DFT results

According to DD-r2SCAN, an interstitial N atom adjacent to a N substitutional in elemental silicon (ground-state structure at each charge state q) has a minimum principal component of the elastic dipole tensor for q = 0 (positive = expansive) of -22.4 eV, a middle principal value of the elastic dipole tensor P$_{ij}$ at q = 0 (positive = expands the crystal) of -9.4 eV and a highest principal component of the elastic dipole tensor, P$_{max}$ (charge state 0, positive for expansion of the host) of -5.1 eV.

At the transition-state theory on ωB97M-V//r2SCAN+rVV10 level, the reaction O-H* + HfCl4 → O-HfCl3* + HCl at a full inhibitor layer of methanesulfonic acid (bound by MeSO3H + OH* → CH3SO3* + H2O; 3.4 per nm²) on amorphous SiO2 with 4.1 OH per nm² (1.45 nm² cell, gas at 10 Pa) (remark: not checked against measurements; one patch of a glass that a learned potential made; the slab has a lower form; with estimated vibrations) shows a log10 of net reaction events per site per second at 150 °C, disregarding competing reactions of -6.2, a log10 of net reaction events per site per second at 250 °C, disregarding competing reactions of -3.0 and a log10 of net reaction events per site per second at 350 °C, disregarding competing reactions of -2.5.

According to B2GP-PLYP-D3(BJ)//ωB97X-D3(BJ), gaseous Al(iBu)2 (name: diisobutylaluminium) has an adiabatic IE of 5.60 eV.

At the harmonic transition-state theory on rev-vdW-DF2 level, CHCC* dissociation to CH* and C2* on Si-precovered, Si-terminated CoSi$_2$(111) (16.1 added atoms/nm²) (cell cross-section 1.12 nm^2) (remark: this method missed its lab check on clean surfaces' barriers; the barrier may be too high, as the path starts above the reactants' lowest state; the surface itself rearranges) shows a log10(k$_f$/s⁻¹) at 200 °C of -12.6, a log10(k$_f$/s⁻¹) at 300 °C of -8.2 and a log10(k$_f$/s⁻¹) at 400 °C of -5.1.

According to HSE06 on r2SCAN geometries, an O atom (bonded to 2 In and 1 Ga; 3.74 Å from the defect) at an O vacancy (charge +2; the missing O was bonded to 2 Ga and 1 Zn; nearest metals Zn at 1.7 Å, Ga at 2.6 Å, Ga at 2.8 Å, Ga at 3.6 Å and Ga at 3.7 Å) in a-InGaZnO$_4$ at a low density of 5.24 g/cm³ (remark: such values missed their lab check; a learned potential made the glass; includes a lasting rearrangement of the glass) has a nuclear quadrupole coupling constant C_Q of ¹⁷O of 5.47 MHz.

At the optB88-vdW//rev-vdW-DF2 level, the reaction 2 RuSi(s) + SiH3CH3(g) → Ru2Si3(s) + H2(g) + CH4(g) (remark: not checked against measurements) shows a reaction energy without zero-point or thermal corrections of -1.06 eV, a Gibbs free energy of reaction at 200 °C and 1 bar partial pressure of each gas of -1.45 eV, a Gibbs free energy of reaction at 300 °C and 1 bar partial pressure of each gas of -1.53 eV and a Gibbs free energy of reaction at 400 °C and 1 bar partial pressure of each gas of -1.62 eV.

At the binary-encounter-Bethe (BEB) theory on Hartree-Fock orbitals with an ωB97M-V threshold level, gaseous Bi(OH) (name: hydroxobismuth) (remark: not checked against measurements) shows a k$_{iz}$ (Maxwellian, T$_e$ = 2 eV) of 6.5e-16 m³/s, a k$_{iz}$ (Maxwellian, T$_e$ = 3 eV) of 3.5e-15 m³/s, a k$_{iz}$ (Maxwellian, T$_e$ = 5 eV) of 1.6e-14 m³/s and a k$_{iz}$ (Maxwellian, T$_e$ = 10 eV) of 6.1e-14 m³/s.

At the r2SCAN+rVV10//rev-vdW-DF2 level, the elementary step *IrCl(CO)$_3$ + *AlH$_3$ → *Ir(CO)$_3$ + *AlH$_3$Cl on the Ir(111) surface (remark: this method puts whole depositions too far uphill; a bond is so stretched that an adsorbate may be little more than its pieces) shows a ΔE$_{rxn}$ (species adsorbed separately) of -1.24 eV.

At the r2SCAN+rVV10 level, an isolated slab with 2 metal-atom layers built from bulk ferroelectric Pca21 HfO$_2$ in the (001) orientation (polar along c, each face carrying 2 H$_2$O per 26 Å² cell, with 1 H⁺ fewer on the positive face and 1 more on the negative face) (remark: not checked against measurements; rough, as the bare film leaves this phase) shows a H$_2$O uptake energy per cell with respect to the clean slab (negative values favor uptake) of -6.170 eV.

At the HISS level, an interstitial Pt atom in beta-trisilicon tetranitride (spin magnetic moments of 1 and 0 μB in charge states +1 and 0, respectively) (remark: this method missed its lab check) shows a donor level (+1/0) above E$_v$ of 2.54 eV and a donor ionization energy (+1/0) of 4.09 eV.

At the DFT-r2SCAN level, Ta3B2 [P4/mbm] (remark: not checked against measurements) shows a fraction of the Fermi surface area on open sheets of 78 %, a closed hole pockets, proportion of FS area of 18 % and a closed electron pocket share of the Fermi surface area of 3 %.

According to transition-state theory on r2SCAN+rVV10, an isolated Cu adatom on one Mo layer pseudomorphic with Ru(0001) (remark: not checked against measurements; the added element's arrangement is assumed) has a hopping rate per path in the easiest direction at 25 °C of 8.7e+10 s⁻¹.

According to HSE06 on r2SCAN+rVV10 geometries, a vacuum-separated Hf$_{0.5}$Zr$_{0.5}$O$_2$ (101) slab containing 3 cation planes and constructed from the tetragonal structure (space group P42/nmc) (4 H$_2$O adsorbed on each side of the slab per 45 Å² cell, Hf and Zr on alternating planes, indexed to a 3.6 × 3.6 × 5.2 Å bulk cell) (remark: not checked against measurements; it may have no barrier to the lower form; sensitive to the arrangement of H; only metastable; the k-mesh can miss a band edge) has an electron affinity from the bulk band edge for the surface with the higher vacuum level of 0.61 eV and an EA (bulk band edge, lower-vacuum-level surface) of 0.57 eV.

According to ωB97X-D3(BJ), the product complex of the gas-phase oxygen transfer Rh(acac) + N2O → RhO(acac) + N2 (triplet; acac: acetylacetonate) (remark: a ground state's spin is unsure) has an entropy change from the isolated reactants at 298 K and 1 bar of -147.4 J/(mol K).

According to r2SCAN with HSE06 band edges, substitutional C on the Zn site in zinc(II) selenide (at the chemical-potential limit giving the lowest formation energy, Δμ(C) = 0 eV, Δμ(Zn) = -1.7 eV (elemental references)) (remark: not checked against measurements) has a defect formation energy of the +2 charge state for E$_F$ at the valence band edge of 3.20 eV, a defect formation energy of the +1 charge state for E$_F$ at the valence band edge of 3.85 eV, a defect formation energy of the 0 charge state for E$_F$ at the valence band edge of 5.04 eV, a defect formation energy of the -1 charge state for E$_F$ at the valence band edge of 6.93 eV and a defect formation energy with E$_F$ halfway between the VBM and CBM of 5.04 eV.

According to DD-PBE0 on HSE06 geometries, a carbon divacancy in 4H-carborundum (4H polytype, charge -1, spin 1/2, on the quasi-cubic site of C and the quasi-cubic site of C, about C1 symmetry, nucleus: C with 4 Si at 1.88 Å, 1.88 Å from the atom with the most spin) has an A$_{iso}$(¹³C) of 17.8 MHz, a dipolar part of the ¹³C hyperfine interaction, (A∥ − A$_{iso}$)/2 of 3.02 MHz and a Voronoi spin population of the atom of 0.033 electrons.